Calculated properties

When InGaO3 (Cm) (-3% uniaxial strain along [010]) is calculated with GGA-PBEsol, the computed smallest direct gap is 1.224 eV. Experiment gives unstrained InGaO3 (β-Ga2O3 type, C2/m) a band gap of 3.3 eV (approximate).

When Ga₂AlP₃ (P3m1) is calculated with LDA, the computed smallest direct gap is 1.705 eV.

We ran HSE06@PBE on a sheet of Ga2TeSe (remark: doubtful) and found that its ionization potential is 5.4 eV.

We ran LDA on CuScF₂Cl₂ (P4mm) (remark: doubtful) and found that its lowest optical phonon at the zone centre (negative if imaginary) is 38.76 cm⁻¹.

When NaCl-type tin selenide is calculated with r²SCAN, the longitudinal speed of sound in a polycrystal is 4.007 km/s, the transverse speed of sound in a polycrystal is 2.310 km/s and the elastic Debye temperature is 254.2 K. In the lab, SnSe (Pnma) shows a transverse speed of sound of 1250 m/s (ultrasonic pulse echo). In the lab, SnSe (orthorhombic distorted rock salt, Pnma) shows a Debye temperature of 188 K (300 K). In the lab, SnSe (α, Pnma) shows a longitudinal speed of sound of 2717 m/s.

When GaAl2AsSb2 (P3m1) (-2.25% biaxial strain in the (0001) plane) is calculated with SevenNet-0 (machine-learned potential) (remark: without LO-TO splitting), the highest zone-center phonon frequency is 323 cm⁻¹.

We ran GGA-PBE on WSiC₂ (R3m) and found that its density of states within about 0.2 eV of the Fermi level is 0.405 states/eV per atom and its mean Fermi velocity is 3.353 10⁵ m/s.

When NiCd (P6̄m2) is calculated with LDA (remark: doubtful), the mean Fermi velocity is 4.280 10⁵ m/s.

We ran GGA-PBEsol on Nd2O2Se (P-3m1) (+1% biaxial strain in the (0001) plane) and found that its net magnetic moment is 1.2 μB per atom.

When ordered Sc₀.₅Al₀.₅N (P4/mmm) (uniaxially strained by +1% along [100]) is calculated with PET-OMat-S (machine-learned potential), the lowest optical phonon at the zone centre (negative if imaginary) is 133.7 cm⁻¹.

When GaAl₂P₂As (Cm) (ε_biax = +3% in the (001) plane, all other strains zero) is calculated with GGA-PBE, the energy relative to the unstrained cell is 21.24 meV/atom and the mean in-plane stress, positive in tension is 4.954 GPa.

When Ni₂Cu₉As₃ (Amm2) is calculated with GGA-PBE, the formation energy is 0.0 eV per atom.